Task: estimate the HSE result for cubic Mn2NbHf(110) in Fm-3m (6.5 Å film) (remark: doubtful).
Answer: E_vac − E_F 4.32 eV

Task: estimate the HSE result for the (010) surface of Ca3Ni2Sn4 in C2/m (4.6 Å film).
Answer: E_vac − E_F 3.70 eV

Task: estimate the r²SCAN result for the (100) surface of LaCuAlSi2 in I-4m2 (8.1 Å film).
Answer: E_vac − E_F 3.75 eV

Task: estimate the r²SCAN result for hexagonal Zn3Ni2IrZr3(10-10) in P-62m (6.1 Å film).
Answer: E_vac − E_F 3.72 eV

Task: estimate the vdW-DF-C09 result for tetragonal Zn5Zr4Ca(101) in P4/mmm (9.9 Å film).
Answer: E_vac − E_F 3.11 eV

Q: What does HSEsol give for hexagonal Ir3ZrY2(10-10) in P63/mmc (14.6 Å film)?
A: The E_vac − E_F is 3.47 eV.

Task: estimate the HSE result for tetragonal Ti2HfC3(110) in I4/mmm (13.3 Å film).
Answer: E_vac − E_F 4.39 eV

Task: estimate the HSEsol result for tetragonal Al5Sc4Mg(101) in P4/mmm (12.5 Å film).
Answer: E_vac − E_F 3.68 eV

Task: estimate the r²SCAN+rVV10 result for a two-dimensional structure of monoclinic W2STe3 in Pm (1 layer) (remark: doubtful).
Answer: E_vac − E_F 5.04 eV

Q: What does r²SCAN give for tetragonal Sn2Pd2Ba(100) in P4/nmm (4.7 Å film)?
A: The E_vac − E_F is 3.55 eV.

Q: What does r²SCAN give for tetragonal AgPd8(110) in I4/mmm (11.7 Å film)?
A: The E_vac − E_F is 5.08 eV.

Task: estimate the r²SCAN+rVV10 result for the (11-20) surface of TiCrAlC in P-6m2 (5.8 Å film).
Answer: E_vac − E_F 3.58 eV